First-principles data

r²SCAN ΔSCF on r²SCAN+rVV10 geometries gives an N atom (in a molecule with no bond to the surface; bonded to 2 C and Mo; one of 4 alike) of intact adsorbed Mo(NMe2)4 on am-SiO₂ with a surface OH concentration of 4.1 per nm² (adsorbate coverage of 0.69 per nm²) (remark: not checked against measurements; one small patch, and a learned potential made the glass; the surface is metastable, as it has a lower form; at best metastable, as a reacted form is lower) a core-level N 1s binding-energy shift (relative to N bonded to 2 C and Mo in gaseous Mo(NMe2)4) of 0.58 eV, an initial-state part of the N 1s shift (relative to N bonded to 2 C and Mo in gaseous Mo(NMe2)4) of 1.23 eV and a final-state (screening) part of the N 1s shift (relative to N bonded to 2 C and Mo in gaseous Mo(NMe2)4) of -0.65 eV.